Simulation summary

compound, system, functional, remark, result
zinc-blende CSi, "Mn dopant on a Si site, 3C polytype, charge +1, spin 1, about Td symmetry, nucleus: Si with 4 C at 1.88 to 1.89 Å, 5.35 Å from the atom with the most spin, mean of 12 alike", DD-PBE0 on HSE06 geometries, may be spin-contaminated; the isotropic part lacks core polarization, ²⁹Si Fermi contact term -0.35 MHz; anisotropic ²⁹Si hyperfine constant b (A∥ = a + 2b) -0.12 MHz
the gas-phase dissociative electron attachment e⁻ + MnCp(CO)2(CNMe) → MnCp(CO)2 + CNMe⁻ (as loosely held pieces), CNMe: methyl isocyanide, PBE0-D3(BJ)//ωB97X-D3(BJ), not checked against measurements; the double hybrid and the other functionals disagree; a ground state's spin is unsure, thermochemical threshold at 0 K 2.30 eV
nucleophilic cleavage of the Si–Br bond in SiH(SiH3)2–Br (a cluster model for Si following a halogen etch) by the F⁻ anion in aqueous media, "3 extra explicit H2O, [etchant] = 1 M, associative pathway", r2SCAN-D4/SMD//B3LYP-D4, "this method missed its lab check; no saddle was found, so a constrained structure stands in for it", Gibbs free energy of TS2 (Si–Br bond cleavage) relative to the separated reactants at 25 °C -35.8 kJ/mol
amorphous In-Ga-O with In:Ga = 1:5, "O atom (bonded to 1 In and 2 Ga; 3.16 Å from the defect) at interstitial H (charge +1; as a hydroxyl; nearest metals Ga at 2.4 Å, Ga at 2.5 Å, Ga at 2.6 Å, Ga at 2.8 Å and Ga at 3.1 Å)", r²SCAN, "not checked against measurements; a learned potential made the glass; includes a lasting rearrangement of the glass; without the cell's charged background, about 0.2 eV higher per unit of positive charge; with the core hole its sign may differ", "ΔE_B(O 1s, initial state) with respect to the pristine-film O average -0.43 eV; change in the atom's initial-state O 1s binding energy on introducing the defect -0.37 eV"
amorphous Ga-Zn-O with Ga:Zn = 1:2, "O atom (bonded to 1 Ga and 2 Zn; to 1 Ga and 3 Zn without the defect; 2.91 Å from the defect) at an O vacancy holding one H (charge -1; as H on metal; the missing O was bonded to 2 Ga and 1 Zn; nearest metals Zn at 1.8 Å, Ga at 1.9 Å, Ga at 2.1 Å, Zn at 2.7 Å and Ga at 3.4 Å)", r²SCAN, "not checked against measurements; a learned potential made the glass; metals trap two of the electrons, and in HSE06 such forms are almost never as stable as charge +1; without the cell's charged background, about 0.2 eV higher per unit of positive charge; with the core hole its sign may differ", "ΔE_B(O 1s, initial state) with respect to the pristine-film O average -0.36 eV; change in the atom's initial-state O 1s binding energy on introducing the defect -0.27 eV"
zircon-type O4SiZr, "interstitial H atom next to an Y dopant on a Zr site, charge -1, spin 1/2, about C1 symmetry, nucleus: Si with 4 O at 1.59 to 1.68 Å, 3.9 Å from the atom with the most spin", PBEsol on HSE06 geometries, this charge is never the stable one, spin-up minus spin-down electron count in the atom's Voronoi cell 0.001 electrons
4H-SiC (space group P6₃mc) in which Cd replaces 6.25% of the C atoms (3.0×10²¹ cm⁻³), "r2SCAN cell dimensions of the dopant-free crystal, periodic neutral dopants, h site 4-fold coordinated by Si, local point group 3m, spin-orbit effects excluded", HSE06 on r2SCAN geometries, "not checked against measurements; the structure may be peculiar to so small a cell; another form is close in energy, and other methods may prefer it", "v/v_0 of the valence band, unfolded, at the energy one hole per dopant would reach 0.73; Bloch character retained by the unfolded valence band at the energy to which one hole per dopant would empty it 64 %; Cd character of the VB at the one-hole-per-dopant Fermi level 0.3 %; valence-band character on the replaced host atom in the undoped crystal at the one-hole-per-dopant Fermi level 4.6 %"
attack by H2F3⁻(aq) on the SiON model cluster Si(OSiH3)(NH2)2-NHSiH3 with rupture of the Si–N bond, "3 extra explicit H2O, [etchant] = 1 M, associative pathway", ωB97M-V/SMD//B3LYP-D4, "this method missed its lab check; probably overstates the barrier, as another protonated group would leave first; ωB97M-V's Si-N barriers are far below those from measured etch rates", "gas-phase electronic contribution to the activation free energy at 25 °C 92.3 kJ/mol; solvation contribution to the Gibbs free energy of activation (implicit solvent, 25 °C) -32.3 kJ/mol; zero-point component ΔE_ZPE of the Gibbs activation energy at 25 °C -4.5 kJ/mol; thermal enthalpy term in the activation free energy at 25 °C -2.2 kJ/mol; −TΔ‡S (25 °C) 4.2 kJ/mol"
α-PbO2-type TiO2 supercell of 16 formula units with 1 Ti replaced by Mg and another 2 by Sb, "most favorable arrangement found, C2 symmetry, no external stress", r2SCAN+rVV10, not checked against measurements; the α-PbO2-type cell's phonons weren't tested, mean bond distance around Ti 1.942 Å; effective coordination number (ECoN) of Ti 5.5; mean bond distance around Mg 2.054 Å; effective coordination number (ECoN) of Mg 5.9; mean bond distance around Sb 1.977 Å; effective coordination number (ECoN) of Sb 6
m-O2Zr, "La dopant on a Zr site next to a Ga dopant on a Zr site, charge -1, spin 1/2, about C1 symmetry, nucleus: Zr with 7 O at 2.03 to 2.37 Å, 2.14 Å from the atom with the most spin", DD-PBE0 on HSE06 geometries, this charge is never the stable one, ⁹¹Zr quadrupole coupling constant C_Q -40.2 MHz; spin-up minus spin-down electron count in the atom's Voronoi cell -0.018 electrons
model 2 of the a-HfO2/a-SiO2 interface with a nearby oxygen vacancy, "5.4 Å into the amorphous HfO2 from interface 1, total charge 0, reaction: among the atoms of the O vacancy + H2, a step that breaks Hf-H, Hf-H, Hf-H and Hf-O and forms Hf-H, Hf-H, Hf-O, Hf-H and Hf-O", r2SCAN + harmonic transition-state theory, "one path at one site in one model; a more direct path may be much lower; only H's modes are counted, with one too many at the saddle; no tunnelling; not checked against measurements", "k_f,H/k_f,D at 125 °C 1.0; k_f,H/k_f,D at 400 °C 1.0; reverse H/D kinetic isotope effect at 125 °C 1.0; reverse H/D kinetic isotope effect at 400 °C 1.0"
amorphous In-Zn-O with In:Zn = 5:1, "O atom (bonded to 3 In at 2.08 to 2.10 Å) (the lower in coupling of 2 such), defect-free quenched configuration #3", LAK on r2SCAN geometries, "such values missed their lab check; a learned potential made the glass; the sign means little, as η is near 1", NQCC C_Q for ¹⁷O -5.04 MHz
conversion of the ring species cyclo[C(CH2CH3)(SiCl2)CHCHCHCH]* to cyclo[C(CH2CH3)(SiCl)CHCHCHCH]* with release of Cl* onto Co/Si-terminated CoSi2(110), -, harmonic transition-state theory on RPBE//rev-vdW-DF2, -, "log10 k_fwd (s⁻¹) at 200 °C 10.9; log10 k_fwd (s⁻¹) at 300 °C 11.3; log10 k_fwd (s⁻¹) at 400 °C 11.6; log10 of the reverse rate constant in s⁻¹ at 300 °C, per site at unit coverages 9.3"
intermediate in the aqueous cleavage of the Si-Si bond of SiF3-SiH3 (a cluster model of silicon) by acid hydrolysis with H3O⁺, "3 further explicit waters, etchant at 1 mol/L, associative path; at this point: adduct", B3LYP-D4/C-PCM, -, Si–Si_LG distance (LG: leaving group) 2.343 Å; internuclear separation R(Si–O) of the new bond 1.696 Å; angle subtended at the central atom by the added group and the leaving group 125 degrees
clean β-Ga2O3(010), "ordered monolayer of the carboxylic acid C9H18O2 (R-COOH → RCOO* + H*, R = octyl, H* on a surface anion)", r2SCAN+rVV10 on rev-vdW-DF2 geometries, this kind of calculation missed its lab check, "molecular areal density of lowest energy per molecule (candidates 1.46, 2.91 and 4.37) 1.46 molecules/nm²"
a Ge vacancy near the interface of SiO2 on Si0.5Ge0.5(001) strained to Si, "2.0 Å into the Si0.5Ge0.5 from interface 2, at a site bonded to 1 Ge + 3 Si", r²SCAN, one site in one model; one charge is only metastable; the defect moves or rebonds away from this site; includes a wider rearrangement of the stack; not converged with the cell's size; the same calculation in HSE06 missed its lab check, (+1/0) charge transition level above the VBM of Si0.5Ge0.5 -1.03 eV; (0/-1) charge transition level above the VBM of Si0.5Ge0.5 0.69 eV